Calculated properties

gas-phase silylation reaction MoOF₄ + Si₂H₆ → MoO(SiH₃)F₃ + SiH₃F; ωB97X-D3(BJ); Δ_rS(298 K, 1 bar) 17.2 J/(mol K); vibrational zero-point term in Δ_rH 1.9 kJ/mol